4H-SiC, C_Si-Cl_C pair, C_h–Si_k site pair, total magnetization 0 μ_B (q = +1) and 1 μ_B (q = 0) | HISS (remark: such barriers missed their lab check, and real ones can be far lower) | classical electron capture barrier at charge +1 from the configuration coordinate diagram 0.00 eV | electron capture barrier from Marcus theory (initial charge state +1) 0.00 eV | ΔE_b for h⁺ capture (Marcus), initial charge state 0 1.72 eV
B1 MgO, Ga_Mg-Li_Mg pair, charge +1, spin 1/2, about Cs symmetry, nucleus: O with 1 Ga at 1.99 Å, 4 Mg at 2.08 to 2.18 Å and 1 Li at 2.18 Å, 3.0 Å from the atom with the most spin, mean of 2 alike | DD-PBE0 on HSE06 geometries (remark: HSE06, which gave the structure, may spread the hole too far) | isotropic ¹⁷O hyperfine constant A_iso -1.76 MHz | ¹⁷O anisotropic hfi parameter (A∥ − a)/2 -3.17 MHz | electric quadrupole interaction constant eQV_zz/h of O-17 -2.71 MHz | spin-up minus spin-down electron count in the atom's Voronoi cell 0.016 electrons
clean β-Si3N4(0001) surface, surface Si atom (bonded to 3 N, and to O of the adsorbate; 0.3 Å below the adsorbate-free surface's top heavy atom; Si-N 1.69 to 1.72 Å, Si-adsorbate O 1.74 Å) beside reacted dicobalt hexacarbonyl tert-butylacetylene (split into C12H9Co2O6 (on N and Si) and H (on N)), θ = 0.67 nm⁻² | r²SCAN ΔSCF on r²SCAN+rVV10 geometries (remark: its lab check passed, but had no case like this; the surface is metastable, as it has a lower form; other products may be lower) | Si 2p3/2 BE (vs. E_vac of the adsorbate-free surface, one-point calibration to experiment) 107.74 eV | ΔBE(Si 2p3/2) vs. the substrate peak 0.94 eV | Si 2p3/2 initial-state shift vs. the substrate line 1.01 eV | final-state term of ΔE_B(Si 2p3/2) relative to the substrate peak -0.07 eV
WC (P-6m2), cleavage on the (01-12) plane, WC structure, interlayer spacing of 0.41 Å at the cleavage plane before separation, one face C-terminated and the other W-terminated | r²SCAN+rVV10 on r²SCAN geometries (remark: not checked against measurements; r2SCAN probably overstates the clean faces' magnetism) | ideal work of separation to form two surfaces relaxed with (1×1) periodicity 9.29 J m-2 | rigid W_sep (both faces together, unrelaxed) 11.53 J m-2 | maximum traction under rigid separation (estimated at the r2SCAN peak-traction opening) 85.3 GPa
Si0.5Ge0.5(100)-(2×1), with one Cl on each dimer atom, etch step Cl(g) → Cl (on the site's own Ge), with none of the surface's bonds parted, though Ge-Ge is stretched to 3.0 Å (the first reaction of Cl• near the Ge-Si dimer bond of (*Ge)2(*SiCl)GeCl), initial-state d(Ge–Cl) = 2.16 Å, d(Ge–Ge) = 2.44, 2.45 Å, d(Ge–Si) = 2.47 Å, 1.22 nm² surface cell | HSE06-D3(BJ)//r²SCAN+rVV10 (remark: not checked against measurements; a structure isn't fully relaxed; its electronic state is in doubt; one random arrangement of the alloy; without the halogen atom's spin-orbit coupling) | reaction energy from the separated reactants to the product -1.26 eV
gaseous SnMe(OH), name: hydroxo(methyl)tin | binary-encounter-Bethe (BEB) theory on G0W0 levels//ωB97X-D3(BJ) (remark: not checked against measurements) | Maxwell-averaged electron ionisation rate coefficient ⟨σv⟩ at T_e = 2 eV 4.7e-16 m³/s | Maxwell-averaged electron ionisation rate coefficient ⟨σv⟩ at T_e = 3 eV 3.1e-15 m³/s | Maxwell-averaged electron ionisation rate coefficient ⟨σv⟩ at T_e = 5 eV 1.7e-14 m³/s | Maxwell-averaged electron ionisation rate coefficient ⟨σv⟩ at T_e = 10 eV 7.7e-14 m³/s
bare Pd(111), Co atom (in C6H5CoO; bonded to 6 C, and to 2 Pd of the surface) of the adsorbed product of the step CoCp(CO)2 → Co(C5H5)(CO)* + CO*, coverage 0.95 per nm² | RPBE ΔSCF on r²SCAN+rVV10 geometries (remark: its lab check passed, but had no case like this; may be in another magnetic state; its calibration, in a metal, may not carry over; the product may have lower forms; less sure for a transition metal in a compound) | Co 2p3/2 core-level binding energy relative to E_F (calibrated against one experimental peak) 778.53 eV
α-quartz SiO2 (P3_221), Mg_Si-P_Si pair, spin-polarized, total moment 1 μB at charge state 0 and 0 μB at charge state -1 | r2SCAN meta-GGA (remark: such barriers missed their lab check, and real ones can be far lower) | ΔE_b for h⁺ capture (Marcus), initial charge state -1 0.25 eV
Si(100)-(2×1):Cl with one Cl per dimer Si atom, one impact of a neutral 5 eV Cl atom, normal incidence aimed 1.91 Å from one Si and 0.14 Å from another, these lying 1.2 Å and 2.5 Å below the top respectively, slab at 0 K | r²SCAN molecular dynamics (remark: one trajectory, not a mean) | maximum depth d_max of Cl below the topmost host atom (negative above it) 1.48 Å | closest-approach distance r_min of the projectile to any chlorine atom 2.62 Å | closest-approach distance r_min of the projectile to any silicon atom 1.94 Å | maximum Si recoil energy in the slab 0.77 eV | maximum Cl recoil energy in the slab 0.23 eV
Bi transport along the coincidence interface of Rh(111) with α-Al2O3(0001), Al-terminated, near-coincidence 3:1 cell, rotated through 30°, Al2O3 layer under -2.2% and -2.2% in-plane strain | r2SCAN meta-GGA (remark: this method missed its lab check; an idealized interface; the cell's two interfaces act on each other across the thin layer) | relative energy of substitutional Bi, referenced to the most stable Bi state there 0.00 eV | relative energy of the substitutional Bi–vacancy pair on Rh sites, referenced to the most stable Bi state there 0.27 eV
TiN(100) slab, bare before N was replaced by 3 Cl at 5.6 per nm², recoil ejection of TiCl3 from the surface, entire TiCl3 fragment knocked perpendicularly away from the surface, initially held by 2 Ti–Cl bonds with its Ti atom 1.39 Å lower than the highest atom, lateral cell area 0.71 nm², 0 K | r²SCAN+rVV10 on r²SCAN geometries (remark: not checked against measurements) | neutral TiCl3 removal energy at frozen geometry 3.17 eV
interstitial hydrogen near the Si3N4/Si(111) heterointerface, 0.8 Å inside a-Si3N4 from interface 2, coordinated by 1 N (q = +1) or 1 Si (q = -1) | TASK (remark: one site in one model; the H stays a proton, with its electrons on the stack's own atoms; the same calculation in HSE06 missed its lab check) | thermodynamic transition level ε(+1/0) relative to the Si valence band maximum 0.32 eV | thermodynamic transition level ε(0/-1) relative to the Si valence band maximum 0.42 eV
Ge(100)-(2×1), with one Br on each dimer atom, etch step H(g) → H (on the site's neighbour Ge), with the surface's Ge-Ge parted (the first reaction of H• near the Ge-Ge back bond of (*Ge)2(*GeBr)GeBr), 1.28 nm² cell | r²SCAN+rVV10 | ZPE correction to E_ads (before reaction) 0.03 eV | zero-point energy correction to the reaction energy relative to the separated reactants 0.18 eV
Al2O3-covered, arsenic-terminated In0.5Ga0.5As(001), added O atom (bonded to 1 H at 0.96 Å and 2 Al at 1.84 to 1.98 Å; 0.7 Å into the amorphous Al2O3 from the interface) at an As dangling bond (backed by one Al, one Ga and one In) with added OH (charge -2; 0.1 Å into the In0.5Ga0.5As from the interface) in a stack | r²SCAN ΔSCF on HSE06 geometries (remark: atoms' shifts narrowly missed their lab check; one small model of the interface; the alloy is an ordered stand-in; the passivant doesn't stay bonded at the defect; the defect has rebonded away from its first site) | O 1s binding energy shift relative to the average inside the defect-free amorphous Al2O3 -0.54 eV
bixbyite In2O3, F_O-V_In pair, In site surrounded by 6 O atoms averaging 2.19 Å away, m_tot(q = +1) = 1 μB, m_tot(q = 0) = 0 μB | HISS (remark: one charge is never the lowest (negative U); the host also self-traps holes; such values missed their lab check) | E_em for hole capture at q = 0 (vertical, if radiative) 0.76 eV
baddeleyite-type HfO2, Mg_Hf-V_O pair, O site surrounded by 3 Hf atoms averaging 2.08 Å away, m_tot(q = +1) = 1 μB, m_tot(q = 0) = 0 μB | HISS (remark: one charge is never the lowest (negative U); such values missed their lab check) | ΔE_rel at q = +1, initial geometry q = 0 1.51 eV | Huang–Rhys factor in charge state +1, starting from the geometry of charge state 0 44 | 1D effective phonon energy ħΩ, charge +1, +1/0 CCD 30 meV | ΔE_rel at q = 0, initial geometry q = +1 1.66 eV | Huang–Rhys factor in charge state 0, starting from the geometry of charge state +1 45 | 1D effective phonon energy ħΩ, charge 0, +1/0 CCD 33 meV
HCO adsorbed on Mo(321) precovered with 1.8 acac per nm², 1.67 nm² cell, acac: acetylacetonate | rev-vdW-DF2 (remark: this method missed its lab check on clean surfaces; the layer has a lower arrangement that the search missed; the clean surface's cell may differ in width) | ΔE_ads relative to the clean surface (positive = weaker adsorption) -0.01 eV
amorphous In-Ga-Zn oxide (In:Ga:Zn = 2:1:1), Ga atom (neighbours O at 1.88, 1.89, 1.99 and 2.23 Å; H at 1.64 Å; nearest metal Zn at 2.93 Å; 1.64 Å from the defect) at an O vacancy with one H 3.7 Å away (charge -1; as H on metal; the missing O was bonded to 1 In, 1 Ga and 1 Zn; the metals nearest to the vacant site are In at 2.2 Å, In at 2.6 Å, Ga at 3.3 Å, Zn at 3.6 Å and Ga at 3.8 Å) | HSE06 on r²SCAN geometries (remark: such values missed their lab check; a learned potential made the glass; it may ionize in a larger cell; metals trap two of the electrons, and in HSE06 such forms are almost never as stable as charge +1; includes a lasting rearrangement of the glass) | C_Q (e²qQ/h) of ⁷¹Ga -26.3 MHz | electric field gradient asymmetry parameter 0.65
amorphous In-Ga-Zn oxide (In:Ga:Zn = 10:1:1), In atom (neighbours O at 2.09, 2.09, 2.12, 2.18, 2.32 and 2.35 Å; nearest metal Ga at 3.03 Å; 2.92 Å from the defect) at interstitial H (charge +1; as a hydroxyl; nearest metals In at 2.8 Å, In at 2.9 Å, In at 2.9 Å, In at 3.0 Å and In at 3.0 Å) | LAK ΔSCF on r²SCAN geometries (remark: not checked against measurements; a learned potential made the glass; includes a lasting rearrangement of the glass; without the cell's charged background, about 0.2 eV higher per unit of positive charge) | In 3d binding energy relative to the average for indium in the defect-free film -0.26 eV
HfB2 (P6/mmm), Cl trapped at a vacancy of B, nearest neighbors of Cl: 1 B | r2SCAN meta-GGA | lowest of the three local vibrational mode energies of Cl (host atoms fixed) 39 meV | second-lowest of the three local vibrational mode energies of Cl (host atoms fixed) 40 meV | highest Cl vibrational frequency ħω in the rigid-lattice approximation 48 meV
oxygen vacancy (V_O) close to the interface between amorphous La2O3 and amorphous HfO2, at a depth of 5.4 Å in amorphous HfO2 from interface 1, 3-fold coordinated by Hf | r2SCAN meta-GGA (remark: one site in one model; the carrier is trapped on other atoms nearby; the same calculation in HSE06 missed its lab check) | effective U for charge state -1 -0.57 eV
ordered Ga0.75Al0.25P (P-43m), Cr_i center, chemically ordered alloy | HSE06 hybrid DFT (remark: a lower state may be missing; this method missed its lab check) | lowest thermodynamically stable charge state 0.00 e
gaseous HfF(OH)3, name: fluorotrihydroxohafnium | binary-encounter-Bethe (BEB) theory on G0W0 levels//ωB97X-D3(BJ) (remark: not checked against measurements) | total electron-impact ionization cross section at 12 eV 0.0179 Å² | total electron-impact ionization cross section at 15 eV 1.00 Å² | total electron-impact ionization cross section at 20 eV 3.25 Å² | total electron-impact ionization cross section at 30 eV 6.61 Å² | total electron-impact ionization cross section at 50 eV 9.92 Å² | total electron-impact ionization cross section at 70 eV 11.1 Å²
α-Al2O3 (R-3c), Ga on Al's site next to Mg on Al's site, charge 0, spin 1/2, about C1 symmetry, nucleus: Ga with 5 O at 1.84 to 2.08 Å, part of the defect, 2.33 Å from the atom with the most spin | HSE06 hybrid DFT | ⁶⁹Ga nuclear quadrupole coupling eQV_zz/h 26.1 MHz | asymmetry parameter η 0.21 | spin-up minus spin-down electron count in the atom's Voronoi cell -0.001 electrons | site-projected net spin of s character (PAW sphere) -0.004 electrons | p-orbital spin population in the atom's PAW sphere -0.005 electrons | integrated d spin density inside the atomic PAW sphere 0.007 electrons
RhAl/Al0.67Sc0.33N/RhAl stack in short circuit ((0001)-oriented wurtzite film, Rh-terminated (001) electrodes), 8 cation planes thick, ordered alloy with zigzag chains of the rarer cation, CsCl-type RhAl strained to fit the film, abrupt single-domain model, polarized from bottom to top, with one N moved from the film's outermost layer into the electrode at the bottom interface, one per 83 Å², neutral cell, planes counted from the interface that the polarization points away from | r²SCAN+rVV10 (remark: not checked against measurements; the electrode is strained by up to 5.3%) | out-of-plane polar displacement of cations relative to anions in cation layer 7 0.46 Å | out-of-plane polar displacement of cations relative to anions in cation layer 8 0.49 Å
gaseous TaH2Cp2Br | ωB97X-D3(BJ) | dipole moment μ 6.52 D
α-Ga2O3 (R-3c) with Sn on 3.12% of the Ga sites (1.3×10²¹ cm⁻³), periodic array of neutral dopants, at the undoped r2SCAN lattice, no spin-orbit coupling | HSE06 on r²SCAN geometries (remark: not checked against measurements) | VBM energy of the doped crystal relative to the pristine VBM, after alignment at the host cores -0.055 eV | spectral weight P_Km(k) of the valence band edge state 99 % | Sn contribution to the valence band maximum 0.2 % | ΔE_C on doping (host-core aligned) -0.246 eV | unfolded spectral weight of the conduction band minimum 98 % | atom-projected weight of Sn at the conduction band edge E_C 4.5 %
reaction Rh(acac)(cod)* → Rh(cyclo[CH2CH2CHCHCH2CHCHCH])(acac)* + H* on Rh(211), acac: acetylacetonate, cod: 1,5-cyclooctadiene | RPBE//rev-vdW-DF2 (remark: this method puts whole depositions too far uphill; an adsorbate's ring lies on the surface, and has nearly left its metal) | reaction energy relative to isolated adsorbed species, without coadsorbate interactions -0.84 eV
cubic BAs (F-43m), Si on B's site next to interstitial H, charge 0, atom: Si with 1 H at 1.52 Å and 4 As at 2.27 to 2.43 Å, part of the defect | r²SCAN ΔSCF (remark: such values missed their lab check; one k-point can split like atoms by about 0.3 eV; the frozen core may make Si's shifts 10 to 20% too large) | Si 2p core-level binding energy shift relative to substitutional Si on the B site in charge state +1 -1.04 eV | initial-state term of ΔE_B(Si 2p) (reference: Si on the B site, defect charge +1) -1.11 eV | final-state contribution to the Si 2p core-level shift relative to Si on the B site in charge state +1 0.07 eV
gaseous GaH(PH3), name: hydrido(phosphine)gallium | binary-encounter-Bethe (BEB) theory on G0W0 levels//ωB97X-D3(BJ) (remark: this method missed its lab check) | maximum total electron ionization cross section σ_max 9.74 Å²
polar Pca2₁ phase of HfO2 with 6.25 cat.% Er and compensating vacancies on 1.56% of O sites, (111) film biaxially strained by +2%, one Hf30Er2O63 SQS, P reversal in 32 f.u., lowest path found, path unconstrained | HSE06 on r²SCAN+rVV10 geometries (remark: not checked against measurements; the saddle is unconfirmed) | ΔE_sw (switching barrier) 26.8 meV per formula unit
In-Ga-Zn oxide (amorphous, 1:1:2 metal atomic ratio), nearest metal to an H on metal at an O vacancy holding two H (charge +2) | LAK ΔSCF on r²SCAN geometries (remark: not checked against measurements; a learned potential made the glass; some sites include a lasting rearrangement of the glass) | 1-sigma scatter of the Zn 2p core-electron binding energy shift (ΔCEBE) across 6 sites where the atom concerned is zinc 0.21 eV